DFT results

## Ag3Rb3SbSe8 [P1], mid pair
GGA-PBEsol results
remark: doubtful: the reference from which the result counts may be unsound
pair interaction energy (negative = attractive): -0.064 eV

## RuSc7N8 [P4/mmm], far configuration
MACE-MPA-0 (machine-learned potential) results
pair interaction energy (negative = attractive): 0.337 eV